r2SCAN gives cleavage fracture on a (100) plane decorated with Ru_Mo substitutional defects in Mo [Im-3m] (ruthenium sheet concentration 2.52/nm², equivalent to 1 in every 4 primitive planar cells, neutral supercell, split at an interlayer distance of 1.58 Å) (remark: not checked against measurements; r2SCAN probably overstates the clean faces' magnetism) a relaxed work of separation W_sep (both surfaces combined) of 6.32 J m-2.